Computed values

## PrOI (praseodymium oxyiodide) (P4/nmm, No. 129), at 300 K
r2SCAN+rVV10 results
cubic forces at classical thermal displacements percent of harmonic: 15
four phonon percent of heat carrying phonons scattering: 11
tunnelling percent of conductivity: 1